Calculated properties

## the gas-phase dissociative ionization e⁻ + AlH(NiPr2) → AlH⁺ + NiPr2 + 2 e⁻
CCSD(T)//ωB97X-D3(BJ) results
remark: not checked against measurements
thermochemical threshold energy at 0 K: 10.71 eV

## gas-phase ion-pair formation e⁻ + Te(NH2)(NHtBu) → Te(NH2)⁻ + NHtBu⁺ (rearranged) + e⁻
ωB97M-V//ωB97X-D3(BJ) results
remark: not checked against measurements
thermochemical threshold energy at 0 K: 5.49 eV

## the gas-phase dissociative ionization e⁻ + BMe2(NC4H8) → BMe2⁺ + NC4H8 + 2 e⁻, ligand: pyrrolidino
B2GP-PLYP-D3(BJ)//ωB97X-D3(BJ) results
remark: not checked against measurements
thermochemical threshold energy at 0 K: 11.28 eV

## gas-phase dissociative electron attachment e⁻ + BMe2(dmae) → BMe(dmae) + CH3⁻, dmae: 2-dimethylaminoethoxo
CCSD(T)//ωB97X-D3(BJ) results
remark: not checked against measurements
thermochemical threshold energy at 0 K: 4.06 eV

## the gas-phase dissociative electron attachment e⁻ + LaPhCl2 → LaPhCl⁻ (rearranged) + Cl
ωB97M-V//ωB97X-D3(BJ) results
remark: not checked against measurements
thermochemical threshold energy at 0 K: 4.45 eV

## gas-phase dissociative ionization e⁻ + MgCp(vinyl) → MgCp + C2H3⁺ + 2 e⁻
B2GP-PLYP-D3(BJ)//ωB97X-D3(BJ) results
remark: not checked against measurements
thermochemical threshold energy at 0 K: 11.65 eV

## ionizing electron–Sn(GeH3)Cl3 collision producing SnCl3 + GeH3⁺ + 2e in the gas phase
CCSD(T)//ωB97X-D3(BJ) results
remark: not checked against measurements
thermochemical threshold energy at 0 K: 10.69 eV

## SnCl3⁺ + NSi2H6 + 2e⁻ channel in electron ionization of gas-phase SnCl3(NSi2H6)
CCSD(T)//ωB97X-D3(BJ) results
remark: not checked against measurements
thermochemical threshold energy at 0 K: 12.15 eV

## gas-phase dissociative electron attachment e⁻ + BH(iPr)2 → BH(iPr)⁻ + iPr
PBE0-D3(BJ)//ωB97X-D3(BJ) results
remark: not checked against measurements; a ground state's spin is unsure
thermochemical threshold energy at 0 K: 3.94 eV

## gas-phase ion-pair formation e⁻ + Pd(NH2)(hfac) → Pd(NH2)⁺ + hfac⁻ + e⁻, hfac: hexafluoroacetylacetonato
PBE0-D3(BJ)//ωB97X-D3(BJ) results
remark: not checked against measurements
thermochemical threshold energy at 0 K: 6.91 eV

## gas-phase ion-pair formation e⁻ + AsH(NMe2) → AsH⁻ + NMe2⁺ (rearranged) + e⁻
ωB97M-V//ωB97X-D3(BJ) results
remark: not checked against measurements
thermochemical threshold energy at 0 K: 7.05 eV

## the gas-phase dissociative ionization e⁻ + PMe2(OiPr) → PMe(OiPr)⁺ + CH3 + 2 e⁻
B2GP-PLYP-D3(BJ)//ωB97X-D3(BJ) results
remark: not checked against measurements
thermochemical threshold energy at 0 K: 9.79 eV

## gas-phase dissociative electron attachment e⁻ + MnCp(C2H4)(CO)2 → MnCp(CO)2⁻ + C2H4
PBE0-D3(BJ)//ωB97X-D3(BJ) results
remark: not checked against measurements; the double hybrid and the other functionals disagree
thermochemical threshold energy at 0 K: -0.15 eV

## Mo(C6H6)⁺ + CO + 2e⁻ channel in electron ionization of gas-phase Mo(C6H6)(CO)
CCSD(T)//ωB97X-D3(BJ) results
remark: not checked against measurements; some of this molecule's thresholds have a large triples correction
thermochemical threshold energy at 0 K: 7.96 eV

## gas-phase dissociative ionization e⁻ + MgCp(SMe) → MgCp + SMe⁺ (rearranged) + 2 e⁻
ωB97M-V//ωB97X-D3(BJ) results
remark: not checked against measurements
thermochemical threshold energy at 0 K: 11.20 eV

## gas-phase dissociative electron attachment e⁻ + Pd(OH)(hfac) → Pd(hfac) + OH⁻, hfac: hexafluoroacetylacetonato
ωB97M-V//ωB97X-D3(BJ) results
remark: not checked against measurements
thermochemical threshold energy at 0 K: 0.53 eV